HSE06 run on Pb2SeI2 [P-3m1] finished: calculated minimum vertical gap between the valence and conduction bands = 1.86 eV
HSE06 run on GaAs [P6222] finished: calculated minimum vertical gap between the valence and conduction bands = 0.11 eV; vs measured: GaAs (F-43m): band gap 1.35 eV (direct)
HSE06 run on Be2LiNaF6 [C2/c] finished: calculated minimum vertical gap between the valence and conduction bands = 10.18 eV
HSE06 run on RbGeI3 (rubidium germanium iodide) [R3c] finished: calculated minimum vertical gap between the valence and conduction bands = 1.30 eV
HSE06 run on stibioclaudetite (SbAsO3) [P21/c] finished: calculated minimum vertical gap between the valence and conduction bands = 4.59 eV, calculated Eg (with SOC) = 4.47 eV
HSE06 run on K2Pb2O3 [I213] finished: calculated minimum vertical gap between the valence and conduction bands = 2.45 eV, calculated Eg (with SOC) = 1.76 eV
HSE06 run on TlGeI2Cl [Cm] finished: calculated minimum vertical gap between the valence and conduction bands = 1.04 eV
HSE06 run on Rb2Mo3O10 (rubidium trimolybdate) [C2/c] finished: calculated minimum vertical gap between the valence and conduction bands = 4.96 eV